First-principles data

crystal	space group	system	functional	remark	result
Co<sub>2</sub>NiCu<sub>3</sub>Sn<sub>2</sub>	Pm	uniaxial strain ∥ [001]: -1%	SOGGA11	-	mean density of states in a window of roughly ±0.2 eV centred on E<sub>F</sub> 0.791 states/eV per atom; near-E<sub>F</sub> spin polarization -30.68 %; maximum local spin moment 0.794 μB
CaPd<sub>4</sub>O<sub>8</sub>	R-3m	+3% biaxial strain parallel to (0001), zero out-of-plane strain	DFT (LDA)	-	strain energy 22.04 meV/atom; average in-plane stress (tensile positive) 8.277 GPa
weberite-type Ag<sub>2</sub>Te<sub>2</sub>O<sub>7</sub>	-	-1.5% (001) biaxial strain	DFT-PBEsol	doubtful: the average over energy may be far from the value at the Fermi level itself, and can even change the other way	mean density of states in a window of roughly ±0.4 eV centred on E<sub>F</sub> 0.324 states/eV per atom
Tl2LiMnH6	P-3m1	-	PBEsol+DMFT	-	largest screened d-shell local moment in the paramagnetic phase 2.228 μB; maximum instantaneous local moment of a d shell 2.601 μB